Relaxed structures from a DFT study of the Ga vacancy at the Ga core of the 30° Shockley partial in GaP (F-43m)

They can include metastable forms and reference structures, such as a clean host or a free molecule. Learned potentials proposed many of the starting structures, and made any amorphous part.

The defect in the perfect supercell (Ga287P288, charge +1), relaxed in r2SCAN:
575
Lattice="20.0321 -18.8864 0 20.0321 18.8864 0 0 0 15.4207" pbc="T T T"
Ga 20.036 -18.877 0.002
P 20.031 -16.518 0
Ga 22.258 -15.736 -0.001
P 15.583 -13.367 0
P 22.259 -13.374 -0.002
Ga 17.81 -12.583 -0.001
P 11.129 -10.223 0.001
P 17.813 -10.224 -0.001
P 24.49 -10.228 -0.001
Ga 13.357 -9.439 0
Ga 20.039 -9.438 -0.001
P 13.359 -7.08 0
P 20.05 -7.078 -0.001
Ga 8.903 -6.297 0.001
Ga 15.588 -6.295 -0.001
Ga 22.278 -6.292 0
P 8.902 -3.937 0
P 22.268 -3.932 0
Ga 4.45 -3.15 0.001
Ga 11.13 -3.154 -0.001
Ga 24.493 -3.145 0.001
P 4.444 -0.792 0
P 24.489 -0.785 0
P 31.16 -0.763 0.005
P 37.834 -0.762 0
Ga 26.714 0.002 0
P 26.711 2.363 0.001
P 33.388 2.378 0.003
Ga 28.933 3.161 0.003
Ga 35.613 3.161 0
P 28.933 5.519 0.002
Ga 24.482 6.295 -0.001
Ga 31.16 6.304 0.001
P 24.479 8.657 0
Ga 20.031 9.436 -0.002
Ga 26.707 9.445 0.001
P 20.03 11.801 0.011
P 26.706 11.805 0.002
Ga 22.263 12.593 0.005
Ga 15.976 12.78 0.012
P 22.252 14.951 0.003
Ga 17.819 15.775 0
P 14.346 8.819 1.723
Ga 14.421 6.399 1.848
Ga 18.92 -15.731 1.929
P 18.922 -13.371 1.927
P 25.593 -13.383 1.925
Ga 14.469 -12.583 1.928
Ga 21.148 -12.587 1.926
P 14.471 -10.224 1.927
P 21.152 -10.226 1.926
P 27.817 -10.24 1.926
Ga 10.015 -9.44 1.928
Ga 16.699 -9.439 1.927
Ga 23.378 -9.441 1.926
P 10.016 -7.08 1.929
P 16.704 -7.08 1.926
P 23.407 -7.08 1.921
P 30.05 -7.117 1.942
Ga 12.245 -6.296 1.928
Ga 18.932 -6.294 1.926
Ga 25.64 -6.293 1.913
P 5.561 -3.935 1.929
P 12.244 -3.936 1.927
P 18.927 -3.933 1.925
P 25.614 -3.935 1.926
P 32.272 -3.863 1.896
Ga 7.79 -3.15 1.927
Ga 14.471 -3.152 1.926
Ga 21.153 -3.147 1.927
Ga 27.838 -3.149 1.919
P 1.11 -0.781 1.93
P 7.788 -0.79 1.926
P 14.47 -0.792 1.924
P 21.15 -0.786 1.925
P 27.83 -0.788 1.928
P 34.497 -0.77 1.929
Ga 3.339 0.001 1.928
Ga 10.017 -0.007 1.925
Ga 16.694 -0.002 1.924
Ga 23.375 0 1.927
Ga 30.047 0.016 1.925
Ga 36.724 0.015 1.935
P 3.336 2.361 1.927
P 10.016 2.355 1.922
P 16.692 2.362 1.92
P 23.372 2.361 1.926
P 30.047 2.374 1.932
P 36.725 2.372 1.929
Ga 5.562 3.142 1.925
Ga 12.245 3.136 1.921
Ga 18.918 3.146 1.922
Ga 25.597 3.149 1.928
Ga 32.273 3.16 1.93
P 12.238 5.501 1.918
P 18.913 5.509 1.921
P 25.595 5.51 1.927
P 32.274 5.518 1.929
Ga 7.786 6.279 1.922
Ga 21.141 6.292 1.923
Ga 27.82 6.301 1.929
P 21.138 8.656 1.926
P 27.819 8.661 1.929
Ga 10.017 9.386 1.932
Ga 16.626 9.432 1.881
Ga 23.367 9.443 1.928
P 23.366 11.804 1.934
Ga 18.947 12.612 1.943
Ga 25.595 12.592 1.93
P 18.912 14.967 1.932
Ga 21.149 15.748 1.93
Ga 34.517 -3.123 1.968
P 16.684 11.807 1.974
Ga 32.074 -6.104 2.326
P 17.81 -0.787 3.849
Ga 13.357 -0.005 3.85
P 13.354 2.358 3.847
P 20.032 2.362 3.849
Ga 15.565 3.183 3.823
P 15.544 5.567 3.792
Ga 11.124 6.277 3.847
Ga 17.784 6.307 3.836
P 17.764 8.673 3.82
Ga 13.342 9.435 3.777
Ga 20.006 9.443 3.84
Ga 20.035 -18.876 3.859
P 20.032 -16.518 3.856
Ga 22.258 -15.736 3.855
P 15.582 -13.37 3.856
P 22.258 -13.375 3.854
Ga 17.809 -12.585 3.855
Ga 24.483 -12.593 3.854
P 11.129 -10.225 3.856
P 17.813 -10.225 3.854
P 24.486 -10.232 3.855
Ga 26.71 -9.454 3.858
Ga 13.357 -9.44 3.855
Ga 20.039 -9.44 3.854
P 13.361 -7.08 3.855
P 20.053 -7.08 3.852
P 26.718 -7.091 3.863
Ga 8.902 -6.295 3.856
Ga 15.59 -6.296 3.855
Ga 22.282 -6.294 3.851
Ga 28.927 -6.289 3.902
P 8.902 -3.935 3.855
P 15.587 -3.936 3.853
P 22.271 -3.934 3.853
P 28.942 -3.933 3.861
P 35.621 -3.903 3.886
Ga 11.13 -3.151 3.853
Ga 4.45 -3.146 3.856
Ga 17.813 -3.149 3.853
Ga 24.496 -3.15 3.856
Ga 31.153 -3.117 3.883
P 4.449 -0.787 3.855
P 11.13 -0.79 3.852
P 24.491 -0.789 3.855
P 31.162 -0.767 3.86
P 37.839 -0.772 3.861
Ga 6.676 -0.004 3.853
Ga 20.035 0 3.852
Ga 26.715 -0.001 3.856
Ga 33.391 0.014 3.863
P 6.675 2.357 3.853
P 26.711 2.36 3.855
P 33.387 2.372 3.858
Ga 8.901 3.138 3.85
Ga 22.257 3.147 3.852
Ga 28.934 3.155 3.858
Ga 35.613 3.158 3.858
P 8.899 5.5 3.851
P 22.253 5.509 3.851
P 28.933 5.515 3.857
Ga 24.48 6.296 3.854
Ga 31.16 6.302 3.857
P 11.127 8.644 3.86
P 24.478 8.657 3.855
Ga 26.705 9.448 3.855
P 13.374 11.808 3.935
P 20.022 11.806 3.873
P 26.703 11.807 3.859
Ga 15.588 12.643 3.903
Ga 22.256 12.596 3.86
P 22.252 14.955 3.859
Ga 17.82 15.761 3.87
P 14.45 8.674 5.73
Ga 18.92 -15.732 5.785
P 18.921 -13.373 5.783
P 25.595 -13.381 5.781
Ga 14.469 -12.585 5.784
Ga 21.146 -12.588 5.782
P 14.471 -10.225 5.782
P 21.15 -10.227 5.782
P 27.823 -10.238 5.783
Ga 10.015 -9.439 5.782
Ga 16.699 -9.44 5.782
Ga 23.376 -9.444 5.784
P 10.017 -7.08 5.782
P 16.709 -7.08 5.782
P 23.387 -7.083 5.787
P 30.056 -7.091 5.814
Ga 12.245 -6.295 5.781
Ga 18.939 -6.295 5.783
Ga 25.608 -6.294 5.799
P 5.559 -3.934 5.784
P 12.245 -3.935 5.78
P 18.93 -3.935 5.779
P 25.607 -3.936 5.788
P 32.275 -3.921 5.806
Ga 7.788 -3.15 5.782
Ga 14.472 -3.151 5.779
Ga 21.156 -3.149 5.783
Ga 27.828 -3.145 5.799
Ga 34.498 -3.125 5.815
P 1.111 -0.783 5.786
P 7.788 -0.79 5.781
P 14.47 -0.79 5.775
P 21.151 -0.788 5.779
P 27.827 -0.787 5.788
P 34.498 -0.771 5.794
Ga 3.338 0.002 5.784
Ga 10.015 -0.007 5.779
Ga 16.691 0.01 5.766
Ga 23.376 -0.002 5.783
Ga 30.049 0.005 5.798
Ga 36.726 0.012 5.792
P 3.337 2.362 5.782
P 10.014 2.355 5.778
P 16.684 2.378 5.751
P 23.372 2.359 5.779
P 30.048 2.366 5.786
P 36.725 2.37 5.786
Ga 5.564 3.144 5.781
Ga 12.24 3.138 5.775
Ga 25.597 3.147 5.782
Ga 18.913 3.154 5.77
Ga 32.273 3.156 5.787
P 12.24 5.501 5.773
P 18.904 5.519 5.763
P 25.594 5.509 5.781
P 32.274 5.515 5.784
Ga 7.788 6.286 5.78
Ga 14.459 6.305 5.753
Ga 21.134 6.298 5.773
Ga 27.818 6.304 5.78
P 21.124 8.662 5.771
P 27.818 8.663 5.781
Ga 10.012 9.431 5.79
Ga 16.678 9.445 5.769
Ga 23.357 9.444 5.778
P 16.682 11.81 5.813
P 23.355 11.806 5.791
Ga 18.91 12.601 5.802
Ga 25.588 12.592 5.786
P 18.918 14.96 5.795
Ga 21.146 15.745 5.789
Ga 32.264 -6.275 5.899
Ga 20.031 -18.881 7.714
P 20.031 -16.522 7.711
Ga 22.257 -15.737 7.71
P 15.582 -13.371 7.711
P 22.258 -13.376 7.709
Ga 17.808 -12.585 7.711
Ga 24.483 -12.593 7.708
P 11.129 -10.223 7.709
P 17.812 -10.225 7.71
P 24.488 -10.232 7.711
Ga 13.357 -9.439 7.709
Ga 20.038 -9.439 7.71
Ga 26.713 -9.45 7.713
P 13.361 -7.08 7.708
P 20.055 -7.079 7.715
P 26.725 -7.088 7.727
Ga 8.901 -6.296 7.71
Ga 15.59 -6.295 7.708
Ga 22.286 -6.294 7.724
Ga 28.94 -6.291 7.74
P 8.901 -3.937 7.709
P 15.587 -3.935 7.706
P 22.271 -3.934 7.714
P 28.944 -3.936 7.727
P 35.61 -3.927 7.731
Ga 11.129 -3.153 7.707
Ga 4.448 -3.148 7.713
Ga 17.812 -3.146 7.703
Ga 24.496 -3.15 7.72
Ga 31.165 -3.146 7.749
P 4.447 -0.788 7.711
P 11.129 -0.793 7.705
P 17.808 -0.783 7.694
P 24.489 -0.789 7.713
P 31.163 -0.783 7.725
P 37.836 -0.779 7.717
Ga 6.675 -0.005 7.709
Ga 13.355 -0.01 7.703
Ga 20.034 0.001 7.703
Ga 26.713 -0.002 7.719
Ga 33.385 0.012 7.725
P 13.355 2.35 7.698
P 6.674 2.356 7.708
P 20.029 2.364 7.697
P 26.71 2.361 7.711
P 33.386 2.37 7.715
Ga 8.901 3.137 7.706
Ga 15.579 3.14 7.688
Ga 22.256 3.148 7.704
Ga 28.93 3.164 7.707
Ga 35.612 3.156 7.714
P 8.901 5.499 7.706
P 15.576 5.503 7.675
P 22.25 5.511 7.7
P 28.932 5.521 7.706
Ga 11.126 6.279 7.701
Ga 17.799 6.296 7.698
Ga 24.478 6.296 7.706
Ga 31.16 6.304 7.709
P 11.128 8.643 7.708
P 17.794 8.662 7.697
P 24.474 8.658 7.705
Ga 13.344 9.442 7.678
Ga 20.021 9.445 7.705
Ga 26.702 9.446 7.708
P 20.006 11.807 7.732
P 26.703 11.806 7.711
Ga 15.571 12.602 7.75
Ga 22.241 12.594 7.721
P 22.251 14.953 7.717
Ga 17.802 15.75 7.722
P 13.351 11.806 7.831
Ga 18.918 -15.733 9.639
P 18.921 -13.373 9.638
P 25.593 -13.384 9.635
Ga 14.469 -12.581 9.638
Ga 21.147 -12.587 9.636
P 14.471 -10.222 9.637
P 21.151 -10.226 9.637
P 27.823 -10.242 9.638
Ga 10.014 -9.44 9.636
Ga 16.699 -9.438 9.637
Ga 23.375 -9.44 9.637
P 10.016 -7.081 9.636
P 16.705 -7.078 9.637
Ga 12.245 -6.297 9.636
Ga 18.932 -6.291 9.638
P 5.56 -3.936 9.639
P 12.244 -3.938 9.634
P 18.926 -3.93 9.634
Ga 7.788 -3.153 9.637
Ga 14.471 -3.154 9.633
Ga 21.152 -3.145 9.638
P 1.107 -0.787 9.641
P 7.786 -0.794 9.636
P 14.47 -0.795 9.63
P 21.147 -0.784 9.633
P 27.83 -0.788 9.646
Ga 3.335 -0.002 9.638
Ga 10.014 -0.013 9.633
Ga 16.696 -0.009 9.625
Ga 23.373 0.001 9.638
Ga 30.042 0.034 9.638
Ga 36.72 0.008 9.644
P 10.013 2.347 9.631
P 3.335 2.359 9.637
P 16.695 2.35 9.615
P 23.369 2.363 9.633
P 30.043 2.388 9.632
P 36.725 2.368 9.641
Ga 5.561 3.141 9.636
Ga 12.24 3.124 9.626
Ga 18.918 3.143 9.627
Ga 25.596 3.149 9.637
Ga 32.272 3.165 9.639
P 12.24 5.483 9.622
P 18.915 5.507 9.623
P 25.593 5.511 9.634
P 32.274 5.523 9.637
Ga 7.786 6.282 9.634
Ga 14.465 6.262 9.608
Ga 21.142 6.293 9.63
Ga 27.818 6.302 9.636
P 14.472 8.623 9.575
P 21.138 8.655 9.63
P 27.817 8.661 9.635
Ga 10.019 9.41 9.647
Ga 16.683 9.44 9.629
Ga 23.366 9.442 9.635
P 23.362 11.803 9.641
Ga 25.592 12.591 9.639
Ga 21.137 15.74 9.643
P 23.414 -7.079 9.656
P 30.059 -7.111 9.663
Ga 25.652 -6.294 9.677
P 25.614 -3.935 9.651
P 32.267 -3.921 9.692
Ga 27.839 -3.153 9.665
Ga 34.491 -3.142 9.657
P 34.496 -0.781 9.651
P 16.64 11.803 9.697
Ga 18.882 12.596 9.662
P 18.906 14.954 9.65
Ga 32.243 -6.278 9.793
Ga 15.583 3.119 11.544
P 15.584 5.475 11.53
Ga 11.121 6.25 11.55
Ga 13.37 9.345 11.506
Ga 20.026 -18.884 11.566
P 20.029 -16.523 11.566
Ga 22.256 -15.738 11.564
P 15.584 -13.364 11.565
P 22.258 -13.376 11.563
Ga 17.811 -12.581 11.565
Ga 24.484 -12.591 11.561
P 11.128 -10.223 11.565
P 17.813 -10.222 11.565
P 24.486 -10.227 11.562
Ga 13.356 -9.439 11.565
Ga 20.039 -9.437 11.565
Ga 26.709 -9.443 11.559
P 13.36 -7.08 11.564
P 20.05 -7.076 11.566
P 26.809 -7.08 11.615
Ga 8.902 -6.298 11.565
Ga 15.588 -6.295 11.564
Ga 22.279 -6.292 11.571
Ga 29.07 -6.281 11.62
P 8.901 -3.939 11.564
P 15.585 -3.935 11.562
P 22.267 -3.931 11.566
P 28.982 -3.923 11.588
P 35.586 -3.926 11.595
Ga 4.449 -3.15 11.567
Ga 11.129 -3.156 11.562
Ga 17.811 -3.147 11.562
Ga 24.492 -3.145 11.572
Ga 31.197 -3.07 11.639
P 4.445 -0.791 11.565
P 11.127 -0.797 11.56
P 17.808 -0.786 11.559
P 24.488 -0.785 11.566
P 37.831 -0.785 11.571
P 31.153 -0.726 11.556
Ga 6.673 -0.01 11.563
Ga 13.355 -0.017 11.558
Ga 20.033 -0.001 11.561
Ga 26.714 0.003 11.571
Ga 33.382 0.031 11.572
P 6.67 2.349 11.562
P 13.354 2.342 11.553
P 20.03 2.361 11.557
P 26.71 2.364 11.565
P 33.389 2.386 11.566
Ga 8.896 3.124 11.559
Ga 22.257 3.147 11.562
Ga 28.932 3.162 11.565
Ga 35.614 3.165 11.566
P 8.894 5.483 11.558
P 22.254 5.509 11.56
P 28.932 5.52 11.564
Ga 17.802 6.281 11.553
Ga 24.481 6.295 11.563
Ga 31.159 6.305 11.566
P 11.128 8.604 11.562
P 17.803 8.648 11.551
P 24.478 8.656 11.563
Ga 20.03 9.434 11.561
Ga 26.706 9.444 11.565
P 20.025 11.797 11.567
P 26.705 11.804 11.566
Ga 15.506 12.607 11.635
Ga 22.257 12.592 11.569
P 22.251 14.951 11.569
Ga 17.784 15.742 11.572
P 13.292 11.686 11.803
P 14.491 8.561 13.406
Ga 18.921 -15.727 13.492
P 18.924 -13.369 13.492
P 25.584 -13.393 13.489
Ga 14.469 -12.581 13.493
Ga 21.149 -12.585 13.491
P 27.784 -10.266 13.48
P 14.471 -10.222 13.493
P 21.153 -10.224 13.492
Ga 10.015 -9.44 13.493
Ga 16.698 -9.438 13.492
Ga 23.379 -9.439 13.492
P 10.016 -7.081 13.493
P 16.704 -7.079 13.492
P 23.402 -7.079 13.497
Ga 12.245 -6.297 13.492
Ga 18.931 -6.292 13.493
Ga 25.632 -6.292 13.503
P 32.247 -4.024 13.453
P 5.56 -3.938 13.494
P 12.243 -3.937 13.491
P 18.926 -3.932 13.491
P 25.61 -3.933 13.498
Ga 7.788 -3.155 13.492
Ga 14.471 -3.153 13.49
Ga 21.152 -3.146 13.493
Ga 27.834 -3.148 13.496
Ga 34.369 -3.114 13.457
P 1.107 -0.787 13.494
P 7.785 -0.796 13.491
P 14.469 -0.793 13.488
P 21.148 -0.785 13.49
P 27.832 -0.785 13.497
P 34.5 -0.759 13.495
Ga 3.335 -0.003 13.493
Ga 10.013 -0.017 13.489
Ga 16.694 -0.004 13.488
Ga 23.373 0.001 13.493
Ga 30.051 0.027 13.495
Ga 36.718 0.021 13.489
P 10.009 2.341 13.487
P 3.331 2.356 13.492
P 16.69 2.358 13.485
P 23.371 2.362 13.49
P 30.045 2.383 13.496
P 36.728 2.378 13.493
Ga 5.556 3.134 13.489
Ga 12.237 3.114 13.482
Ga 18.917 3.142 13.486
Ga 25.597 3.15 13.493
Ga 32.273 3.164 13.495
P 12.235 5.47 13.478
P 18.916 5.505 13.483
P 25.594 5.511 13.492
P 32.274 5.522 13.494
Ga 14.47 6.217 13.464
Ga 7.776 6.261 13.484
Ga 21.143 6.291 13.489
Ga 27.82 6.302 13.493
P 21.14 8.654 13.49
P 27.819 8.661 13.493
Ga 9.968 9.348 13.485
Ga 16.692 9.388 13.49
Ga 23.369 9.441 13.492
P 16.694 11.771 13.496
P 23.365 11.802 13.496
Ga 18.95 12.599 13.498
Ga 25.595 12.59 13.495
P 18.91 14.956 13.496
Ga 21.145 15.742 13.496
P 30.29 -7.197 13.562
P 32.533 -7.056 13.934
Ga 13.136 9.545 15.036
Ga 31.19 -3.119 15.296
Ga 24.485 -12.592 15.418
Ga 26.715 -9.447 15.416
P 26.791 -7.084 15.408
Ga 29.035 -6.281 15.399
P 15.586 -3.935 15.419
P 28.97 -3.929 15.417
P 35.573 -3.858 15.402
Ga 17.811 -3.147 15.419
P 11.128 -0.794 15.418
P 17.808 -0.786 15.417
Ga 6.672 -0.013 15.419
Ga 13.355 -0.012 15.416
Ga 20.034 -0.001 15.418
Ga 33.38 0.022 15.415
P 6.665 2.345 15.418
P 13.353 2.349 15.414
P 20.031 2.361 15.415
Ga 8.89 3.117 15.415
Ga 15.576 3.139 15.417
Ga 22.258 3.146 15.418
P 8.88 5.472 15.413
P 15.574 5.504 15.409
P 22.255 5.508 15.417
Ga 11.108 6.217 15.411
Ga 17.801 6.281 15.411
P 11.051 8.562 15.404
P 17.803 8.647 15.418
